DFT results

[PBE+D3(BJ)] InSbSeTe2 (C2/m), keeping the BiSbSeTe2 lattice: mean distance to the nearest neighbour = 2.954 Å, mean distance from the In site to its 6 nearest neighbours = 2.984 Å
[PBE] fcc Ca (Fm-3m), at 1 GPa: lattice constant a = 5.431 Å, density = 1.662 g/cm³, mean distance to the nearest neighbour = 3.840 Å, shortest distance from Ca to its first shell of neighbours = 3.840 Å, longest distance from Ca to its first shell of neighbours = 3.840 Å, change in volume = -5.102 % [observed: Ca (fcc, Fm-3m) at ambient pressure: a = 5.582 Å; Ca (α, Fm-3m) at ambient pressure: density 1.55 g/cm³ (300 K)]
[PBEsol] MnLiOS (P3m1): density of states within about 0.2 eV of the Fermi level = 0.295 states/eV per atom, mean Fermi velocity = 2.635 10⁵ m/s, spin polarisation near the Fermi level = -39.03 %, largest spin moment on one atom = 1.880 μB
[PBE+D3(BJ)] AlB3N4 (Imm2) (remark: doubtful): lattice constant b = 12.68 Å
[rev-vdW-DF2] TiAlGeN (P-6m2), P = 6 GPa: volume = 14.8 Å³ per atom
[MACE-MPA-0 (machine-learned potential)] face-centered cubic lithium: shear modulus (Hill average) = 3.91 GPa, Young's modulus (Hill average) = 10.65 GPa, elastic constant C11 = 13.29 GPa, elastic constant C12 = 12.69 GPa, elastic constant C44 = 11.62 GPa, Poisson's ratio (Hill average) = 0.362 [observed: Li (Im-3m): shear modulus 4.24 GPa; Li (bcc, Im-3m): Poisson's ratio 0.36 (polycrystal, derived from measured elastic moduli); Li (phase not stated): Young's modulus 11.5 GPa (83 K, low reliability)]
[GLLB-SC] SnSSe (Cc), -1.6% [010] uniaxial strain (remark: doubtful): hole mass (harmonic mean over directions) = 0.657 m_e
[r2SCAN] SnHfSe2Te2, two-dimensional (2D) nanosheet (remark: doubtful): density of states within about 0.2 eV of the Fermi level = 0.153 states/eV per atom
[PET-OMat-S+D3(BJ) (machine-learned potential)] calcium titanate (CaTiO3) (Pm-3m), keeping the SrTiO3 lattice (remark: without LO-TO splitting): top optical phonon = 533 cm⁻¹
[r2SCAN] NbSc3N4 (Pm-3m): density of states within about 0.2 eV of the Fermi level = 0.198 states/eV per atom, shear modulus (Hill average) = 184.7 GPa, Young's modulus (Hill average) = 442.7 GPa, elastic constant C11 = 509.1 GPa, elastic constant C12 = 112.7 GPa, elastic constant C44 = 176.2 GPa
[PBEsol] Sn2Cu3Ni3 (R-3m), P = 15 GPa: density of states within about 0.2 eV of the Fermi level = 0.422 states/eV per atom
[PBEsol] In4P3As (Amm2), +2% uniaxial strain along [001]: lattice constant a = 4.167 Å, lattice constant b = 8.331 Å, lattice constant c = 12.09 Å, density = 4.963 g/cm³, mean distance to the nearest neighbour = 2.562 Å, shortest distance from As to its first shell of neighbours = 2.609 Å
[PBE] Pr2Fe15Ga2C3 (R-3m): energy of formation = -0.07 eV per atom
[MACE-MPA-0 (machine-learned potential)] zinc-blende Si0.5Ge0.5: volume = 21.7 Å³ per atom
[PBE+D3] Ge3As5 (R3m), P = 1 GPa: density of states within about 0.2 eV of the Fermi level = 0.335 states/eV per atom
[PBE] Al2CuAg (Pmm2), +4.5% [001] uniaxial strain: density of states within about 0.2 eV of the Fermi level = 0.277 states/eV per atom, mean Fermi velocity = 8.504 10⁵ m/s, energy relative to the unstrained cell = 6.934 meV/atom, uniaxial stress, positive in tension = 2.760 GPa
[PBE0] Al4In3As3Sb4 (R3m): calculated band gap = 0.68 eV
[WC] AlHf4GeC2 (P-6m2): density of states within about 0.2 eV of the Fermi level = 0.353 states/eV per atom
[PBE] GeSiCSn (R3m), +2.4% equibiaxial strain in (10-10): volume = 19.5 Å³ per atom
[PBEsol] ordered Hf0.5Zr0.5O2 (P21/m), -2% equibiaxial strain in (001) (remark: doubtful): hole mass (harmonic mean over directions) = 1.380 m_e
[PBEsol] In4Ag6AuNi (Cm), +1% equibiaxial strain in (010): density of states within about 0.4 eV of the Fermi level = 0.354 states/eV per atom, energy relative to the unstrained cell = 1.368 meV/atom, mean in-plane stress, positive in tension = 1.274 GPa
[rev-vdW-DF2] PdPtSe2S2 (P21), +1.5% [100] uniaxial strain: lattice constant a = 5.713 Å, lattice constant b = 7.699 Å, lattice constant c = 5.737 Å, density = 6.890 g/cm³, mean distance to the nearest neighbour = 2.311 Å, shortest distance from Pd to its first shell of neighbours = 2.348 Å
[PET-OMAD-S (machine-learned potential)] W3TiC2N2 (P3m1), +0.8% [1-100] uniaxial strain: energy relative to the unstrained cell = 0.986 meV/atom, uniaxial stress, positive in tension = 3.905 GPa
[MACE-MPA-0 (machine-learned potential)] Co3Ru3MoTi (P-4m2) (remark: without LO-TO splitting): top optical phonon = 229 cm⁻¹